Computed values

We ran PBEsol on B/Ta co-substituted rutile TiO₂ (1 B and 1 Ta per 16 f.u., each replacing one Ti) (lowest arrangement found, stress-free, space group P1, the ideal rutile cell's axes a ≤ b, single domain at 0 K and fixed strain) (remark: the same calculation in r2SCAN+rVV10 missed its lab check; the rutile cell can't hold a distortion that may lower it; the cell is polar, so this may be a frozen ferroelectric's response; undoped rutile TiO2 comes out much too soft) and found that its differential permittivity along c averaged over fields from −1 to +1 MV/cm is 200, its field-induced polarisation along c at 1 MV/cm, stiffer sense is 17.01 μC cm⁻², its stored energy density at 1 MV/cm along c (stiffer field polarity) is 7.52 J/cm³, its P(1 MV/cm) − P(0) along c in the softer sense is 18.31 μC cm⁻² and its ESD at 1 MV/cm (along c, softer polarity) is 8.24 J/cm³. When gaseous Ta(CH3O)2(CH3)Cl2 is calculated with ωB97X-D3(BJ), the permanent electric dipole moment (μ) is 1.56 D. When the aqueous equilibrium [Ta(HPO₄)(OH)₄(H₂O)]⁻ + H₃PO₄ ⇌ [Ta(HPO₄)(H₂PO₄)(OH)₃]⁻ + 2 H₂O (ligand, in any protonation state: phosphate) is calculated with PBE0-D3(BJ)/SMD//B3LYP-D4 with 12 explicit outer waters (remark: not checked against measurements, and ωB97M-V/SMD's mean absolute error on binding constants is 2.5 log units), the log K value for the reaction at 25 °C is 4.6. When an ordered monolayer of the silanetriol C11H26O3Si (O-H* + R-Si(OH)3 → O-Si(OH)2R* + H2O, R = undecyl) on (0001) face of 4H-SiC fully covered with OH, one on each surface Si atom (3.49 molecules per nm², 2 per cell) is calculated with rev-vdW-DF2 (remark: on the hexagonally stacked one of this polytype's two terraces; the silanes aren't cross-linked), the number of tail bonds in the gauche conformation is 0 per cell, the average number of bonds formed with the substrate is 1 per molecule and the mean molecule–substrate silicon–oxygen bond distance is 1.65 Å. We ran r2SCAN on an O atom (bonded to 1 In and 3 Zn; 3.18 Å from the defect) at interstitial H (charge -1; as H on metal; nearest metals Zn at 1.7 Å, In at 1.9 Å, Zn at 2.2 Å, In at 2.5 Å and Zn at 2.9 Å) in amorphous In-Zn oxide (In:Zn = 1:3) (remark: such values missed their lab check; a learned potential made the glass; usually not the lowest form at this charge) and found that its C_Q (e²qQ/h) of ¹⁷O is 3.30 MHz and its quadrupole asymmetry parameter η is 0.47. We ran r2SCAN on HSE06 geometries on a pair made of Ga-site Hf and Ga-site Li in beta-Ga₂O₃ (C2/m) (charge 0, spin 1/2, on the Ga site with 6 O at a mean 2.00 Å and the Ga site with 6 O at a mean 2.00 Å, about C1 symmetry, nucleus: Ga with 4 O at 1.80 to 1.88 Å, 3.3 Å from the atom with the most spin) and found that its C_Q(⁶⁹Ga) is 19.3 MHz and its net spin within the atom's Voronoi cell is -0.002 electrons. When Fe_4 cluster on low-cristobalite SiO₂(101) with 4.9 single silanol groups per square nanometre (lowest form found, unreacted with the surface) is calculated with HSE06+D3(BJ)//r2SCAN+rVV10 (remark: the same calculation in r2SCAN+rVV10 missed its lab check; may include a change of the surface itself; rests on an intact structure that is metastable against reacting with the surface), the energy per atom to break the cluster up completely into isolated adatoms on the surface is 0.82 eV, the mean adsorption energy per atom relative to free atoms (positive = exothermic) is 1.40 eV and the splitting energy into 2-atom + 2-atom adsorbed clusters is 2.36 eV. When the reaction Rh(EtCp)(chd)* → Rh(chd)* + (EtCp)* on Rh(100) (chd: 1,3-cyclohexadiene) is calculated with harmonic transition-state theory on RPBE//rev-vdW-DF2 (remark: the path may rise further; only an estimate, as no saddle converged), the log10(k_rev/s⁻¹) at 300 °C, per site at unit coverages is -7.0 and the log10 of the probability of reaction per surface impingement from the gas at 300 °C is -8.9. When the gas-phase conversion of TiH₂Br₂ to TiH₃Br via protonolysis by H₂ with release of HBr is calculated with CCSD(T)//ωB97X-D3(BJ) (remark: the same calculation in ωB97M-V missed its lab check on transition metals' reaction enthalpies), the enthalpy change from reactants to products at 298 K is 206.0 kJ mol⁻¹. When Fe on Mo's site in 2H-MoTe2 (P63/mmc) is calculated with r2SCAN+rVV10 with HSE06 band edges (remark: such peaks were too low in GaN; this method missed its lab check on levels), the luminescence band maximum for radiative capture of a hole by the defect with charge -1 is 0.72 eV. When Si–O bond cleavage in Si(OH)₂F-OSi(OH)₃ (a cluster model of SiO₂) by H₃PO₄ in aqueous solution (3 further explicit waters, etchant at 1 mol/L, associative path) is calculated with ωB97M-V/SMD//B3LYP-D4 (remark: this method missed its lab check), the electronic energy of the reactant complex relative to the isolated reactants is -74.8 kJ mol⁻¹. We ran ωB97M-V//ωB97X-D3(BJ) on the gas-phase metathesis CpNi(C₃H₅) + SiCl₄ → CpNiCl + SiCl₃CH₂CHCH₂ and found that its Eckart tunnelling correction κ (triplet path, highest transition state, 100 °C) is 1, its Eckart tunnelling correction κ (triplet path, highest transition state, 200 °C) is 1, its Eckart tunnelling correction κ (triplet path, highest transition state, 300 °C) is 1 and its Eckart tunnelling correction κ (triplet path, highest transition state, 400 °C) is 1. When the step along [010] on the (100) surface of cubic Pt (Fm3̄m) (unreconstructed, one layer high, from the vicinal (301) surface with terraces 5.9 Å wide) is calculated with PBEsol (remark: the same calculation in r2SCAN+rVV10 missed its lab check), the ledge formation energy per edge repeat unit is 287 meV and the E_step per unit length is 73.2 meV/Å. When an In atom (bonded to 6 O at 2.06 to 2.40 Å) in a-InZnO (In:Zn = 2:1) (defect-free, quenched sample 5) is calculated with r2SCAN (remark: such values missed their lab check, which had only other elements; a learned potential made the glass; the sign means little, as η is near 1), the nuclear quadrupole interaction constant C_Q(¹¹⁵In) is 230 MHz and the quadrupole asymmetry parameter η is 0.99. We ran PBEsol on Re migration by the vacancy mechanism in hcp Co (P63/mmc) (path: the lowest for long-range travel, on Co's site, paired with a vacancy of Co) and found that its diffusion barrier is 1.06 eV. We ran PBEsol on HSE06 geometries on a pair made of Hf-site Ba and Hf-site Sn in m-HfO₂ (charge -1, spin 1/2, about C1 symmetry, nucleus: O with 1 Sn at 1.99 Å, 1 O at 2.04 Å, 2 Hf at 2.08 to 2.85 Å and 1 Ba at 2.48 Å, 2.04 Å from the atom with the most spin) and found that its isotropic hyperfine interaction with the oxygen-17 nucleus is -51.3 MHz, its electron–nuclear dipolar coupling constant T for ¹⁷O (A∥ = A_iso + 2T) is -65.5 MHz, its ¹⁷O nuclear quadrupole coupling e²Qq/h is 5.44 MHz and its net spin within the atom's Voronoi cell is 0.404 electrons. When SiH₃Cl* → SiH₃* + Cl* on the Si-terminated TaSi₂(101̄2) surface with 7.9 CH₃/nm² preadsorbed (1.53 nm² cell) is calculated with rev-vdW-DF2 (remark: this method missed its lab check on clean surfaces' barriers; the layer has a lower arrangement that the search missed; the barrier may be far too high, as the path may not begin at the reactant's lowest pose; the saddle has no imaginary mode on a rigid slab; the surface itself rearranges; further bonds break past the saddle), the E_a,app (from the gas-phase reactant) is 0.53 eV and the transition-state destabilization relative to the clean surface, both energies referenced to the gas (positive = less stable) is 1.24 eV. We ran transition-state theory on r2SCAN+rVV10 on the reaction F* + H* → HF(g) (recombinative desorption) at the two atoms of one dimer (Ge-F and Sn-H) on otherwise uncovered germanium (001) surface with 2×1 periodicity (2.56 nm² cell) (remark: this method missed its lab check on barriers) and found that its log10 of the rate constant in s⁻¹ at 300 °C is -0.8, its log10 of the rate constant in s⁻¹ at 400 °C is 1.3 and its log10 of the rate constant in s⁻¹ at 500 °C is 2.8. When an O atom (bonded to 3 In; 3.14 Å from the defect) at an O vacancy holding one H (charge +1; as H on metal; the missing O was bonded to 4 In; nearest metals In at 2.0 Å, In at 2.3 Å, In at 2.4 Å, In at 2.8 Å and In at 4.0 Å) in amorphous In2O3 is calculated with r2SCAN (remark: such values missed their lab check; a learned potential made the glass), the C_Q (e²qQ/h) of ¹⁷O is 5.62 MHz and the quadrupole asymmetry parameter η is 0.42. We ran r2SCAN+rVV10 on the reaction Ge-Se + HF → Ge-F + H-Se of one molecule with one Ge-Se bond in GeSe₂ glass (at one 2.4 Å bond picked for a low product, with the attacked Ge bonded to 4 Se, and the leaving Se to 2 Ge at an angle of 79° to the bond) (remark: a learned potential made the glass; the highest of 2 saddles) and found that its ΔE_ZPE at the TS (vs. free gas + empty glass) is -0.07 eV. We ran HSE06 on Au hopping between interstitial positions in orthorhombic Si₂N₂O (Cmc2₁) (path: the lowest for long-range travel along one line, charge +1) (remark: not checked against measurements) and found that its lowest principal value of the elastic dipole difference, saddle point minus orientation-averaged ground state (positive = expansive) is 0.8 eV, its second-largest eigenvalue of the migration dipole tensor P_sad − ⟨P_gs⟩, ground state averaged over its orientations, positive sign for dilation is 3.3 eV and its largest eigenvalue of ΔP_ij = P_ij(saddle) − ⟨P_ij(ground state)⟩ averaged over orientations (positive for lattice expansion) is 8.8 eV. When the gas-phase ion-pair formation e⁻ + PtCp(OH) → PtCp⁺ + OH⁻ + e⁻ is calculated with CCSD(T)//ωB97X-D3(BJ) (remark: not checked against measurements; a ground state's spin is unsure), the thermodynamic threshold energy at 0 K is 9.16 eV. We ran RPBE on rescaled rev-vdW-DF2 geometries on outward diffusion of B at the Si-terminated C49-TiSi2(021) surface (axes a < c < b, 1.2 B atoms/nm², from its most stable site up to 2.37 Å deep to that on the surface) (remark: not checked against measurements; the real surface would probably be partly covered by its own adatoms; metastable, as a structure with a displaced host atom lies lower; the saddle leads to a state with a displaced host atom; not the effective barrier, as the route passes a lower minimum that would trap the atom) and found that its saddle-point energy relative to the initial site, ZPE not included is 0.22 eV. When Ga-site Pb in monoclinic GaAl₇N₈ (Cm) (an ordered alloy) is calculated with r2SCAN, the distance between Pb and its nearest neighbor N in the -1 charge state is 2.26 Å and the displacement of Pb from the lattice site in charge state -1 is 0.12 Å. We ran PBE0-D3(BJ)//ωB97X-D3(BJ) on the gas-phase ion-pair formation e⁻ + CoCp(CO)(NMe3) → CoCp(NMe3)⁻ (as loosely held pieces) + CO⁺ + e⁻ (remark: not checked against measurements; a ground state's spin is unsure) and found that its thermodynamic threshold energy at 0 K is 15.75 eV. We ran TASK on r2SCAN geometries on heavily doped SiGe (F-43m) with 3.12% substitution of Ge by Zn ([Zn] = 7.3×10²⁰ cm⁻³) (ordered alloy, periodic array of neutral dopants, at the undoped r2SCAN lattice, no spin-orbit coupling) (remark: the same calculation in HSE06 missed its lab check) and found that its optical effective mass of the undoped host at the same hole concentration in the rigid-band approximation is 0.321 m_0 and its unscreened Drude plasma frequency of the pure host with equivalent rigid-band hole doping is 2.51 eV. When S-site C in cubic Zn₄SeS₃ (P4̄3m) (an ordered alloy) is calculated with r2SCAN (remark: this charge state isn't settled), the carbon Bader net charge at a total defect charge of +2 is -0.79 e. When near-interfacial N_i defect in an a-Al₂O₃/a-InGaZn₄O₇ stack (1.7 Å into the amorphous InGaZn4O7 from interface 1, bonded to 1 Al + 2 O at charge +3, bonded to 1 O + 3 Zn at charge -1) is calculated with HSE06 (remark: one site in one model; one charge is only metastable; the glass itself may hold the carrier; not converged with the cell's size; its depth differs with its charge; this method missed its lab check), the (+2/0) charge transition level above the VBM of amorphous Al₂O₃ is 2.33 eV and the separation between the amorphous Al₂O₃ conduction-band edge and the +2/0 trap level, E_C − E_t is 3.11 eV. When gaseous SiCl3(dmae) (name: trichloro(2-dimethylaminoethoxy)silane) is calculated with binary-encounter-Bethe (BEB) theory on G0W0 levels//ωB97X-D3(BJ) (remark: not checked against measurements), the electron collisional ionisation rate coefficient in a Maxwellian plasma with kT_e = 2 eV is 5.2e-16 m³/s, the electron collisional ionisation rate coefficient in a Maxwellian plasma with kT_e = 3 eV is 4.7e-15 m³/s, the electron collisional ionisation rate coefficient in a Maxwellian plasma with kT_e = 5 eV is 3.3e-14 m³/s and the electron collisional ionisation rate coefficient in a Maxwellian plasma with kT_e = 10 eV is 1.9e-13 m³/s. We ran r2SCAN on an O atom (bonded to 2 In and 2 Zn; 3.07 Å from the defect) at an O vacancy with one H 3.5 Å away (charge -1; as H on metal; the missing O was bonded to 1 In, 1 Ga and 1 Zn; the metals nearest to the vacant site are Zn at 1.7 Å, In at 1.9 Å, In at 2.4 Å, Zn at 3.3 Å and In at 3.4 Å) in amorphous multicomponent oxide with In, Ga and Zn cations in a mole ratio of 2:1:2 (remark: not checked against measurements; a learned potential made the glass; it may ionize in a larger cell; metals trap two of the electrons, and in HSE06 such forms are almost never as stable as charge +1; without the cell's charged background, about 0.2 eV higher per unit of positive charge; with the core hole its sign may differ) and found that its O 1s XPS binding energy shift (initial-state approximation) referenced to the mean of all O sites in the defect-free film is 0.28 eV and its initial-state O 1s core-level shift (CLS) from the same atom's binding energy in the pristine structure is -0.18 eV. When Hf on Al's site next to a vacancy of O in α-Al2O3 (R-3c) (charge -2, spin 1/2, about C1 symmetry, nucleus: O with 3 Al at 1.83 to 1.99 Å and 1 Hf at 2.11 Å, 2.11 Å from the atom with the most spin) is calculated with DD-PBE0 on HSE06 geometries, the isotropic hyperfine interaction with the oxygen-17 nucleus is -10.5 MHz, the electron–nuclear dipolar coupling constant T for ¹⁷O (A∥ = A_iso + 2T) is -6.50 MHz, the ¹⁷O nuclear quadrupole coupling e²Qq/h is 3.06 MHz and the net spin within the atom's Voronoi cell is 0.069 electrons. When an O atom (bonded to 4 In; 2.88 Å from the defect) at an O vacancy holding two H (charge +2; as one H on metal and a hydroxyl; the missing O was bonded to 3 In; nearest metals In at 1.9 Å, In at 2.2 Å, In at 2.7 Å, In at 3.1 Å and In at 3.3 Å) in a-InZnO (In:Zn = 5:1) is calculated with r2SCAN (remark: not checked against measurements; a learned potential made the glass; without the cell's charged background, about 0.2 eV higher per unit of positive charge; with the core hole its sign may differ), the O 1s XPS binding energy shift (initial-state approximation) referenced to the mean of all O sites in the defect-free film is 0.15 eV and the initial-state O 1s core-level shift (CLS) from the same atom's binding energy in the pristine structure is 0.13 eV.